First-principles data

triclinic NaReH$_2$Cl$_8$ (P$\bar{1}$, triclinic)
functional: r²SCAN+rVV10
avg. Bader vol. (Na): 9.3 Å3
avg. Bader vol. (Re): 12.4 Å3
avg. Bader vol. (H): 3.9 Å3
avg. Bader vol. (Cl): 30.1 Å3

La2TiAu3Ge4 (P-4m2)
functional: r2SCAN
avg. Bader vol. (La): 22.5 Å3
avg. Bader vol. (Ti): 12.8 Å3
avg. Bader vol. (Au): 24.4 Å3
avg. Bader vol. (Ge): 19.8 Å3

rhombohedral Na$_2$SrAg$_2$As$_2$ (R$\bar{3}$m, rhombohedral)
functional: r2SCAN
avg. Bader vol. (Na): 9.8 Å3
avg. Bader vol. (Sr): 19.7 Å3
avg. Bader vol. (Ag): 26.7 Å3
avg. Bader vol. (As): 34.0 Å3

monoclinic Sr$_4$SbAsBr$_2$ (P2/m, monoclinic)
functional: r²SCAN+rVV10
avg. Bader vol. (Sr): 21.3 Å3
avg. Bader vol. (Sb): 54.3 Å3
avg. Bader vol. (As): 47.5 Å3
avg. Bader vol. (Br): 43.9 Å3

tetragonal Zr$_4$VN$_4$ (I4/m, tetragonal)
functional: r2SCAN
avg. Bader vol. (Zr): 12.7 Å3
avg. Bader vol. (V): 14.9 Å3
avg. Bader vol. (N): 12.2 Å3

orthorhombic LaZn$_2$Al (Cmcm, orthorhombic)
functional: r2SCAN
avg. Bader vol. (La): 22.9 Å3
avg. Bader vol. (Zn): 20.0 Å3
avg. Bader vol. (Al): 19.5 Å3

orthorhombic LaCoNb$_2$N$_4$ (Cmcm, orthorhombic)
functional: r2SCAN
avg. Bader vol. (La): 16.8 Å3
avg. Bader vol. (Co): 9.2 Å3
avg. Bader vol. (Nb): 10.9 Å3
avg. Bader vol. (N): 11.5 Å3

tetragonal Ca$_2$OsO$_6$ (P4$_2$/mnm, tetragonal)
functional: r2SCAN
avg. Bader vol. (Ca): 12.0 Å3
avg. Bader vol. (Os): 8.8 Å3
avg. Bader vol. (O): 15.1 Å3

Mn3SnCl8 (R-3m)
functional: r²SCAN+U+rVV10
avg. Bader vol. (Mn): 11.7 Å3
avg. Bader vol. (Sn): 21.1 Å3
avg. Bader vol. (Cl): 29.6 Å3

Fr2SiS4 (C2/m)
functional: r²SCAN+rVV10
avg. Bader vol. (Fr): 42.7 Å3
avg. Bader vol. (Si): 5.9 Å3
avg. Bader vol. (S): 33.1 Å3

ZrPt (Pnma)
functional: r2SCAN
avg. Bader vol. (Zr): 13.5 Å3
avg. Bader vol. (Pt): 24.7 Å3

Na2VCl5 (C2/m)
functional: r²SCAN+U+rVV10
avg. Bader vol. (Na): 9.1 Å3
avg. Bader vol. (V): 9.7 Å3
avg. Bader vol. (Cl): 32.3 Å3

triclinic C$_{13}$H$_{12}$Br$_2$N$_2$OZn (P$\bar{1}$, triclinic)
functional: r²SCAN+rVV10
avg. Bader vol. (N): 11.6 Å3
avg. Bader vol. (H): 6.6 Å3
avg. Bader vol. (Zn): 13.0 Å3
avg. Bader vol. (C): 10.5 Å3
avg. Bader vol. (O): 15.4 Å3
avg. Bader vol. (Br): 41.7 Å3

C9H14N2O2 (P-1)
functional: r²SCAN+rVV10
avg. Bader vol. (C): 7.4 Å3
avg. Bader vol. (H): 6.0 Å3
avg. Bader vol. (O): 17.3 Å3
avg. Bader vol. (N): 13.2 Å3

trigonal Ta$_6$CN (P$\bar{3}$1c, trigonal)
functional: r2SCAN
avg. Bader vol. (Ta): 16.5 Å3
avg. Bader vol. (C): 10.8 Å3
avg. Bader vol. (N): 9.6 Å3

La2MgHfO6 (P21/c)
functional: r2SCAN
avg. Bader vol. (La): 18.0 Å3
avg. Bader vol. (Mg): 4.6 Å3
avg. Bader vol. (Hf): 9.6 Å3
avg. Bader vol. (O): 13.5 Å3

hexagonal LaPd$_2$Sn (P6$_3$/mmc, hexagonal)
functional: r2SCAN
avg. Bader vol. (La): 21.8 Å3
avg. Bader vol. (Pd): 21.7 Å3
avg. Bader vol. (Sn): 23.9 Å3

triclinic NaNp$_2$F$_8$ (P$\bar{1}$, triclinic)
functional: r²SCAN+U
avg. Bader vol. (Na): 9.0 Å3
avg. Bader vol. (Np): 16.3 Å3
avg. Bader vol. (F): 14.2 Å3

Sr2MnAlTe5 (Cmc21)
functional: r²SCAN+rVV10
avg. Bader vol. (Sr): 20.7 Å3
avg. Bader vol. (Mn): 14.4 Å3
avg. Bader vol. (Al): 8.1 Å3
avg. Bader vol. (Te): 44.6 Å3

trigonal NaBaYBr$_6$ (P$\bar{3}$1c, trigonal)
functional: r²SCAN+rVV10
avg. Bader vol. (Na): 9.3 Å3
avg. Bader vol. (Ba): 29.0 Å3
avg. Bader vol. (Y): 14.7 Å3
avg. Bader vol. (Br): 43.3 Å3

trigonal FeRhF$_6$ (P$\bar{3}$1c, trigonal)
functional: r²SCAN+U
avg. Bader vol. (Fe): 7.3 Å3
avg. Bader vol. (Rh): 11.6 Å3
avg. Bader vol. (F): 12.7 Å3

orthorhombic ReGa$_5$ (Cmce, orthorhombic)
functional: r2SCAN
avg. Bader vol. (Re): 19.6 Å3
avg. Bader vol. (Ga): 17.6 Å3

C6H6N2O5 (P-1)
functional: r²SCAN+rVV10
avg. Bader vol. (C): 7.8 Å3
avg. Bader vol. (H): 2.8 Å3
avg. Bader vol. (O): 16.3 Å3
avg. Bader vol. (N): 13.2 Å3

trigonal Sc$_2$SeO$_6$ (P321, trigonal)
functional: r2SCAN
avg. Bader vol. (Sc): 8.6 Å3
avg. Bader vol. (Se): 6.0 Å3
avg. Bader vol. (O): 12.7 Å3

rhombohedral CeZnN$_2$ (R$\bar{3}$m, rhombohedral)
functional: r2SCAN
avg. Bader vol. (Ce): 16.9 Å3
avg. Bader vol. (Zn): 18.9 Å3
avg. Bader vol. (N): 16.0 Å3

tetragonal BaIr$_2$In$_2$ (I4/mmm, tetragonal)
functional: r2SCAN
avg. Bader vol. (Ba): 24.6 Å3
avg. Bader vol. (Ir): 26.6 Å3
avg. Bader vol. (In): 19.8 Å3

rhombohedral FrAuH$_2$ (R$\bar{3}$m, rhombohedral)
functional: r²SCAN+rVV10
avg. Bader vol. (Fr): 39.8 Å3
avg. Bader vol. (Au): 33.0 Å3
avg. Bader vol. (H): 9.8 Å3

MgPt2 (C2/m)
functional: r2SCAN
avg. Bader vol. (Mg): 5.1 Å3
avg. Bader vol. (Pt): 20.5 Å3

tetragonal ZrPd$_7$Sn$_2$ (I4/mmm, tetragonal)
functional: r2SCAN
avg. Bader vol. (Zr): 12.5 Å3
avg. Bader vol. (Pd): 18.7 Å3
avg. Bader vol. (Sn): 17.9 Å3

rhombohedral Sc$_4$RhInGa$_2$ (R$\bar{3}$m, rhombohedral)
functional: r2SCAN
avg. Bader vol. (Sc): 11.8 Å3
avg. Bader vol. (Rh): 27.8 Å3
avg. Bader vol. (In): 28.5 Å3
avg. Bader vol. (Ga): 24.6 Å3

La3Pd4In7 (C2/m)
functional: r2SCAN
avg. Bader vol. (La): 23.3 Å3
avg. Bader vol. (Pd): 23.9 Å3
avg. Bader vol. (In): 22.9 Å3

orthorhombic Ca$_4$AlN (Cmcm, orthorhombic)
functional: r²SCAN+rVV10
avg. Bader vol. (Ca): 17.1 Å3
avg. Bader vol. (Al): 66.2 Å3
avg. Bader vol. (N): 21.0 Å3